MFM capacitor at 0 V (ferroelectric: Pca21 Hf0.5Zr0.5O2 (111), both electrodes: Rh (111)), 6 cation planes thick, ordered alloy, fcc Rh strained to fit the film, abrupt single-domain model, polarization counted from cubic fluorite, with 1/2 O added and 1/2 H added for each outermost cation at its top interface, polarized away from the top interface, planes counted from the interface that the polarization points away from | r2SCAN+rVV10 (remark: not checked against measurements) | average cation Bader charge in cation layer 1 2.66 e | average cation Bader charge in cation layer 2 2.67 e | average cation Bader charge in cation layer 3 2.67 e | average cation Bader charge in cation layer 4 2.67 e | average cation Bader charge in cation layer 5 2.67 e | average cation Bader charge in cation layer 6 2.54 e